Simulation summary

| Formula | Space group | Case | lab value | Theory | Remark | Magnetization M [μ_B/atom] |
|---|---|---|---|---|---|---|
| Li2TlMnBr6 | P-1 | (100) surface, 20.8 Å film | - | r2SCAN | - | 0.40 |
| hexagonal MnBa₃N₃ | P6₃/m | (0001) slab, 10.9 Å film | - | HSE06 | - | 0.14 |
| tetragonal Ni₂PdCo | P4/mmm | (110) slab, 9.1 Å film | - | r2SCAN | - | 0.97 |
| Ni₅Pt₂Fe₂ | - | (100)-oriented slab, about 12 Å thick (on the ordered crystal's own axes) | - | LDA | - | 1.07 |
| L21 AlTiZr₂ | - | - | - | r2SCAN+D3(BJ)-ATM | - | 0.62 |
| monoclinic Al₅GaMn₄ | C2/m | (100) slab, 11.8 Å film | - | PBEsol | - | 0.83 |
| PrAgPb | P63mc | - | - | sX-LDA | not the ground state | 0.68 |
| orthorhombic BiMnS₂Cl | Pnma | (010) slab, 7.7 Å film | - | r2SCAN+rVV10 | not the ground state | 1.00 |
| trigonal PtCo | P3̄m1 | - | PtCo (tetragonal, P4/mmm): saturation moment per atom 1.18 μB | PBEsol | - | 1.05 |
| tetragonal Ni₃Mn | I4/mmm | (100) slab, 3.5 Å film | - | PBEsol | - | 1.47 |
| MnPd3Ga2 | P4/mmm | (110) surface, 8.9 Å film | - | r2SCAN | - | 0.75 |
| PdPt2CoNi | P4mm | - | - | PBEsol | - | 0.71 |
| cubic SnRuVTi | F4̄3m | (110) slab, 6.7 Å film | - | vdW-DF-cx | - | 0.65 |
| L12 Pt₃Mn | Pm3̄m | (311) slab, 4.7 Å film | - | LDA | - | 1.01 |
| rhombohedral Bi₃Mn₂ | R3̄c | (101̄1) slab, 8.5 Å film | - | HSE06 | - | 1.65 |
| triclinic SnMnSe₄ | P1̄ | - | - | LDA+SOC | - | 0.47 |